Computed values

compound; case; method; remark; result
P63/mmc Ta3AlC2(0001) on F-43m ZnSe(111)A; -; r²SCAN+rVV10; -; "closest atomic contact across the interface 2.58 Å; interface dipole potential 1.52 eV"
Nb(100)/1L MoS2 contact; -; r²SCAN+rVV10 with HSE06 band edges; "the sheet didn't stay whole; this method failed a lab check: a barrier's change between two contacts, against spectra"; "n-type Schottky barrier height 0.826 eV; p-type Schottky barrier height 1.252 eV"
amorphous Ta0.9Zr0.1O2.45 on 4H-SiC; -; r²SCAN with hybrid band edges; a learned potential made the glass; valence-band edge of 4H-SiC above that of Ta0.9Zr0.1O2.45 2.297 eV
Fd-3m Fe3O4(100) on Pa-3 RuS2(100); -; r²SCAN+rVV10; this method failed a lab check: work of separation; ideal work of separation 1.45 J/m²
trigonal Ge2Sb2Te5(0001) with a L12 NbRh3(110) overlayer; -; r²SCAN+rVV10; -; "closest atomic contact across the interface 2.60 Å; interface dipole potential -0.74 eV"
B3 AlSb(110)/chalcopyrite CuAlTe2(110) junction; -; r²SCAN+rVV10; this method missed its lab check; conduction-band edge of AlSb above that of CuAlTe2 -0.21 eV
monolayer PbI2 on Ag(111); -; r²SCAN+rVV10; -; "work of separation without relaxation 0.398 J/m²; equilibrium interlayer distance d_eq 2.979 Å; contact work function 4.371 eV; vacuum level shift on adding the 2D layer -0.507 eV"
BP(110)–Cd(0001) interface; -; r²SCAN+rVV10; -; interlayer distance at the interface 2.23 Å
InSe(0001) (P6_3/mmc)/CaFe2O4-type SrY2O4(001) junction; -; r²SCAN+rVV10 with HSE06 band edges; -; "valence-band edge of InSe above that of SrY2O4 0.67 eV; conduction-band edge of InSe above that of SrY2O4 -3.51 eV"
crystalline IrRu/amorphous ZrO2, with 4.5 O/nm² at the interface; -; r²SCAN; "a learned potential made the glass; this method failed its lab check"; effective work function (EWF) 5.258 eV
Re3Pb/amorphous HfO2; -; r²SCAN; a learned potential made the glass; "Φ_m of the separated electrode 4.212 eV; ideal work of separation with unrelaxed surfaces 0.227 J/m²"
junction between β-Ga1.75Al0.25O3 and β-Ga2O3, (010) orientation, at the in-plane lattice constant of β-AlIn0.25Ga0.75O3; -; a dielectric-dependent hybrid + spin-orbit coupling; this method failed a lab check: barrier for holes; valence-band edge of β-Ga1.75Al0.25O3 above that of β-Ga2O3 0.031 eV
trigonal BaMg2Sb2(0001) with a cubic BAs(110) overlayer; -; r²SCAN+rVV10; -; "ideal work of separation 0.48 J/m²; closest atomic contact across the interface 2.24 Å; interface dipole potential 1.42 eV"
Bi_Ge or Bi_Si substitutional defect at the CoSi2(001)/Si0.5Ge0.5(001) interface; sheet concentration of 1.62×10¹⁴ atoms/cm²; r²SCAN; "the contact is strongly strained; a lone dopant may differ; an idealized interface; this method failed its lab check"; "substitutional impurity energy on the silicon site in the bulk region of Si0.5Ge0.5, referenced to the principal interface site 0.75 eV; substitutional impurity energy on the germanium site in the bulk region of Si0.5Ge0.5, referenced to the principal interface site 0.71 eV; dopant energy when replacing silicon in the seventh atomic layer on the Si0.5Ge0.5 side, referenced to the principal interface site 0.67 eV; energy relative to the main interface site (Si site, third atomic layer of Si0.5Ge0.5) 0.41 eV; energy of the Si-site substitutional defect in the first atomic layer on the Si0.5Ge0.5 side, relative to the primary interface site 0.15 eV; energy of the Ge-site substitutional defect in the first atomic layer on the Si0.5Ge0.5 side, relative to the primary interface site 0.12 eV"
P-3m1 CaZn2As2(0001) on F-43m CdSe(111)A; -; r²SCAN+rVV10; -; "ideal work of separation 0.84 J/m²; closest atomic contact across the interface 2.65 Å; interface dipole potential 0.40 eV"
Ba3Zr on amorphous HfO2; -; r²SCAN; "a learned potential made the glass; this method failed a lab check: effective work function on HfO₂"; effective work function (EWF) 3.256 eV